Simulation summary

| Formula | Case | Functional | Remark | Result |
|---|---|---|---|---|
| gas-phase dissociation InMe2(NiPr2)⁻ → InMe(NiPr2) + CH3⁻ | - | ωB97M-V//ωB97X-D3(BJ) | not checked against measurements | dissociation energy at 0 K 3.01 eV |
| CH3C adsorbate layer on the mixed Ni–Si termination of NiSi(010) (axis convention b < a < c) | 1.16 nm² cell | rev-vdW-DF2 | the surface itself rearranges; at best metastable in rev-vdW-DF2 | work function (9.5 per nm²) 3.74 eV; mean Bader charge per adsorbate (9.5 per nm²) -1.26 e |